Calculated properties

formula, symmetry, case, theory, remark, result
trigonal Cd2SeTe, #156, -, PBE0, -, theoretical smallest direct gap 1.647 eV
tetragonal Ta5Ge3, #140, -, GGA-PBE, doubtful: it includes the strain energy of another functional's geometry, formation enthalpy -0.33 eV per atom
orthorhombic MnFe2Pd3Ni6, #25, "(001) in-plane biaxial strain of +2.4%, no out-of-plane cell relaxation", GGA-PBEsol, -, mean NN distance 2.574 Å; minimum first-shell coordination distance d_min of Mn 2.615 Å; maximum first-shell Mn–neighbour separation r_max 2.642 Å
CdI2, -, "sheet, +0.8% equibiaxial in-plane strain", HSE, -, valence band maximum below the vacuum level 7.02 eV